Computed values

ReCs2IBr5 (I4mm); r²SCAN+rVV10; Br 4p orbital occupancy per atom: 5.4; bromine 4p band centre (filled states only, valence band top at zero): -2.10 eV